First-principles data

Si(100)-(2×1), with one H on each dimer atom, reaction Si-H* + SiH(NMe2)3 → Si-NMe2* + SiH2(NMe2)2 (ligand's swap with surface hydrogen), 1.18 nm² cell by r2SCAN+rVV10 -> length of the new Si-N bond in the product 1.73 Å